DFT results

| Compound | Symmetry | Case | Theory | Remark | Vertical emission energy if radiative (electron capture at charge +2) [eV] | Vertical photoionization energy (electron release from charge +1) [eV] |
|---|---|---|---|---|---|---|
| monoclinic hafnium dioxide | P2_1/c, no. 14 | Co interstitial, M_tot = 1 μ_B at q = +2, M_tot = 2 μ_B at q = +1 | DD-r2SCAN | a lower electronic state was found; such values missed their lab check | 1.78 | 4.44 |